Pt<sub>2</sub>Si (diplatinum silicide) (I4/mmm, tetragonal), Si<sub>i</sub> defect, most stable open-site configuration found, dumbbells excluded
functional: r²SCAN + dilute-defect thermodynamics
remark: not checked against measurements
effective formation energy at 300 °C in the stoichiometric crystal: 3.11 eV
Arrhenius formation energy at 300 °C in Pt-rich material (0.2 at.% excess Pt): 4.28 eV
Arrhenius formation energy at 300 °C in Si-rich material (0.2 at.% excess Si): 1.18 eV

Al<sub>3</sub>Zr<sub>4</sub> (P6/mmm, hexagonal), V<sub>Zr</sub> defect, site with 2 equivalent positions in the cell and -6m2 symmetry
functional: r²SCAN + dilute-defect thermodynamics
remark: this method missed its lab check on diffusion in compounds; uses lower magnetic states in which it wasn't relaxed
effective formation energy at 300 °C in the stoichiometric crystal: 3.83 eV
Arrhenius formation energy at 300 °C in Al-rich material (0.2 at.% excess Al): 3.15 eV
Arrhenius formation energy at 300 °C in Zr-rich material (0.2 at.% excess Zr): 4.51 eV

Al<sub>2</sub>Ca (Fd-3m, cubic), Ca<sub>i</sub> defect, most stable open-site configuration found, dumbbells excluded
functional: RPBE + dilute-defect thermodynamics
remark: not checked against measurements
effective formation energy at 300 °C in the stoichiometric crystal: 4.88 eV
Arrhenius formation energy at 300 °C in Al-rich material (0.2 at.% excess Al): 5.67 eV
Arrhenius formation energy at 300 °C in Ca-rich material (0.2 at.% excess Ca): 3.75 eV

HfSi (hafnium monosilicide) (Pnma, orthorhombic), Si<sub>Hf</sub> defect, lowest-energy configuration found
functional: r²SCAN + dilute-defect thermodynamics
remark: not checked against measurements
effective formation energy at 300 °C in the stoichiometric crystal: 3.46 eV
Arrhenius formation energy at 300 °C in Hf-rich material (0.2 at.% excess Hf): 7.97 eV
Arrhenius formation energy at 300 °C in Si-rich material (0.2 at.% excess Si): 0.00 eV

AlZr<sub>3</sub> (Pm-3m, cubic), V<sub>Zr</sub> defect
functional: RPBE + dilute-defect thermodynamics
remark: the same calculation in r2SCAN missed its lab check on diffusion in compounds
effective formation energy at 300 °C in the stoichiometric crystal: 1.96 eV
Arrhenius formation energy at 300 °C in Al-rich material (0.2 at.% excess Al): 1.76 eV
Arrhenius formation energy at 300 °C in Zr-rich material (0.2 at.% excess Zr): 2.16 eV

RhSi (rhodium monosilicide) (Pnma, orthorhombic), Rh<sub>i</sub> defect, most stable open-site configuration found, dumbbells excluded
functional: PBEsol + dilute-defect thermodynamics
remark: not checked against measurements
effective formation energy at 300 °C in the stoichiometric crystal: 3.10 eV
Arrhenius formation energy at 300 °C in Rh-rich material (0.2 at.% excess Rh): 1.58 eV
Arrhenius formation energy at 300 °C in Si-rich material (0.2 at.% excess Si): 4.60 eV

Al<sub>3</sub>V (vanadium trialuminide) (I4/mmm, tetragonal), Al<sub>i</sub> defect, Al-Al dumbbell on the Al site, approximately along ⟨001⟩, D0_22 structure
functional: RPBE + dilute-defect thermodynamics
remark: not checked against measurements
effective formation energy at 300 °C in the stoichiometric crystal: 4.70 eV
Arrhenius formation energy at 300 °C in Al-rich material (0.2 at.% excess Al): 4.31 eV
Arrhenius formation energy at 300 °C in V-rich material (0.2 at.% excess V): 4.99 eV

TiSi<sub>2</sub> (titanium disilicide) (Cmcm, orthorhombic), V<sub>Ti</sub> defect
functional: PBEsol + dilute-defect thermodynamics
remark: the same calculation in r2SCAN missed its lab check on diffusion in compounds
effective formation energy at 300 °C in the stoichiometric crystal: 1.05 eV
Arrhenius formation energy at 300 °C in Si-rich material (0.2 at.% excess Si): 0.00 eV
Arrhenius formation energy at 300 °C in Ti-rich material (0.2 at.% excess Ti): 2.56 eV

VSi<sub>2</sub> (vanadium disilicide) (P6<sub>2</sub>22, hexagonal), vanadium interstitial, most stable open-site configuration found, dumbbells excluded
functional: PBEsol + dilute-defect thermodynamics
remark: not checked against measurements
effective formation energy at 300 °C in the stoichiometric crystal: 5.59 eV
Arrhenius formation energy at 300 °C in Si-rich material (0.2 at.% excess Si): 7.69 eV
Arrhenius formation energy at 300 °C in V-rich material (0.2 at.% excess V): 4.20 eV

AuAl<sub>2</sub> (gold dialuminide) (Fm-3m, cubic), V<sub>Al</sub> defect
functional: PBEsol + dilute-defect thermodynamics
remark: the same calculation in r2SCAN missed its lab check on diffusion in compounds
effective formation energy at 300 °C in the stoichiometric crystal: 1.62 eV
Arrhenius formation energy at 300 °C in Al-rich material (0.2 at.% excess Al): 2.05 eV
Arrhenius formation energy at 300 °C in Au-rich material (0.2 at.% excess Au): 1.16 eV

ZrSi (Cmcm), Zr vacancy
functional: r²SCAN + dilute-defect thermodynamics
remark: this method missed its lab check on diffusion in compounds
effective formation energy at 300 °C in the stoichiometric crystal: 2.27 eV
Arrhenius formation energy at 300 °C in Si-rich material (0.2 at.% excess Si): 0.63 eV
Arrhenius formation energy at 300 °C in Zr-rich material (0.2 at.% excess Zr): 4.55 eV

Pd<sub>2</sub>Si (dipalladium silicide) (P-62m, hexagonal), V<sub>Si</sub> defect, 2-fold Wyckoff position with site symmetry -6..
functional: PBEsol + dilute-defect thermodynamics
remark: the same calculation in r2SCAN missed its lab check on diffusion in compounds; the crystal distorts easily, so it may depend on the cell
effective formation energy at 300 °C in the stoichiometric crystal: 1.76 eV
Arrhenius formation energy at 300 °C in Pd-rich material (0.2 at.% excess Pd): 0.58 eV
Arrhenius formation energy at 300 °C in Si-rich material (0.2 at.% excess Si): 2.56 eV

ZrSi<sub>2</sub> (zirconium disilicide) (Cmcm, orthorhombic), Si<sub>i</sub> defect, most stable open-site configuration found, dumbbells excluded
functional: RPBE + dilute-defect thermodynamics
remark: not checked against measurements
effective formation energy at 300 °C in the stoichiometric crystal: 2.82 eV
Arrhenius formation energy at 300 °C in Si-rich material (0.2 at.% excess Si): 2.31 eV
Arrhenius formation energy at 300 °C in Zr-rich material (0.2 at.% excess Zr): 3.84 eV

PdAl (P213), Al on Pd's site paired with interstitial Pd, lowest such form found
functional: RPBE + dilute-defect thermodynamics
remark: not checked against measurements
effective formation energy at 300 °C in the stoichiometric crystal: 3.41 eV
Arrhenius formation energy at 300 °C in Al-rich material (0.2 at.% excess Al): 2.69 eV
Arrhenius formation energy at 300 °C in Pd-rich material (0.2 at.% excess Pd): 4.13 eV

CoSi (cobalt monosilicide) (P2<sub>1</sub>3, cubic), Co<sub>Si</sub> defect
functional: PBEsol + dilute-defect thermodynamics
remark: not checked against measurements
effective formation energy at 300 °C in the stoichiometric crystal: 1.35 eV
Arrhenius formation energy at 300 °C in Co-rich material (0.2 at.% excess Co): 0.00 eV
Arrhenius formation energy at 300 °C in Si-rich material (0.2 at.% excess Si): 4.05 eV

RuSi (Pm-3m), Si on Ru's site
functional: RPBE + dilute-defect thermodynamics
remark: not checked against measurements
effective formation energy at 300 °C in the stoichiometric crystal: 2.77 eV
Arrhenius formation energy at 300 °C in Ru-rich material (0.2 at.% excess Ru): 4.10 eV
Arrhenius formation energy at 300 °C in Si-rich material (0.2 at.% excess Si): 1.45 eV

W<sub>5</sub>Si<sub>3</sub> (pentatungsten trisilicide) (I4/mcm, tetragonal), V<sub>Si</sub> defect, multiplicity 4, site-symmetry group 422
functional: PBEsol + dilute-defect thermodynamics
remark: the same calculation in r2SCAN missed its lab check on diffusion in compounds
effective formation energy at 300 °C in the stoichiometric crystal: 0.88 eV
Arrhenius formation energy at 300 °C in Si-rich material (0.2 at.% excess Si): 1.83 eV
Arrhenius formation energy at 300 °C in W-rich material (0.2 at.% excess W): 0.52 eV

CoSi<sub>2</sub> (cobalt disilicide) (Fm-3m, cubic), V<sub>Si</sub> defect
functional: PBEsol + dilute-defect thermodynamics
remark: the same calculation in r2SCAN missed its lab check on diffusion in compounds
effective formation energy at 300 °C in the stoichiometric crystal: 2.51 eV
Arrhenius formation energy at 300 °C in Co-rich material (0.2 at.% excess Co): 2.21 eV
Arrhenius formation energy at 300 °C in Si-rich material (0.2 at.% excess Si): 2.68 eV

Al<sub>4</sub>Ca (I4/mmm, tetragonal), V<sub>Al</sub> defect, site with 4 equivalent positions in the cell and -4m2 symmetry
functional: PBEsol + dilute-defect thermodynamics
remark: the same calculation in r2SCAN missed its lab check on diffusion in compounds
effective formation energy at 300 °C in the stoichiometric crystal: 0.50 eV
Arrhenius formation energy at 300 °C in Al-rich material (0.2 at.% excess Al): 0.60 eV
Arrhenius formation energy at 300 °C in Ca-rich material (0.2 at.% excess Ca): -0.01 eV

Al<sub>3</sub>Lu (Pm-3m, cubic), Al<sub>Lu</sub> defect
functional: r²SCAN + dilute-defect thermodynamics
remark: not checked against measurements
effective formation energy at 300 °C in the stoichiometric crystal: 1.74 eV
Arrhenius formation energy at 300 °C in Al-rich material (0.2 at.% excess Al): 0.00 eV
Arrhenius formation energy at 300 °C in Lu-rich material (0.2 at.% excess Lu): 3.98 eV

Al3Ta (I4/mmm), Ta vacancy, D022 structure
functional: RPBE + dilute-defect thermodynamics
remark: the same calculation in r2SCAN missed its lab check on diffusion in compounds
effective formation energy at 300 °C in the stoichiometric crystal: 1.16 eV
Arrhenius formation energy at 300 °C in Al-rich material (0.2 at.% excess Al): 0.00 eV
Arrhenius formation energy at 300 °C in Ta-rich material (0.2 at.% excess Ta): 2.03 eV

Al<sub>3</sub>Y (P6<sub>3</sub>/mmc, hexagonal), V<sub>Al</sub> defect
functional: r²SCAN + dilute-defect thermodynamics
remark: this method missed its lab check on diffusion in compounds
effective formation energy at 300 °C in the stoichiometric crystal: 1.63 eV
Arrhenius formation energy at 300 °C in Al-rich material (0.2 at.% excess Al): 2.04 eV
Arrhenius formation energy at 300 °C in Y-rich material (0.2 at.% excess Y): 0.88 eV

Al<sub>2</sub>Lu (Fd-3m, cubic), Al<sub>Lu</sub> defect
functional: RPBE + dilute-defect thermodynamics
remark: not checked against measurements
effective formation energy at 300 °C in the stoichiometric crystal: 1.46 eV
Arrhenius formation energy at 300 °C in Al-rich material (0.2 at.% excess Al): 0.00 eV
Arrhenius formation energy at 300 °C in Lu-rich material (0.2 at.% excess Lu): 2.91 eV

LuSi (lutetium monosilicide) (Cmcm, orthorhombic), Si<sub>Lu</sub> defect
functional: r²SCAN + dilute-defect thermodynamics
remark: not checked against measurements
effective formation energy at 300 °C in the stoichiometric crystal: 2.90 eV
Arrhenius formation energy at 300 °C in Lu-rich material (0.2 at.% excess Lu): 7.12 eV
Arrhenius formation energy at 300 °C in Si-rich material (0.2 at.% excess Si): 0.00 eV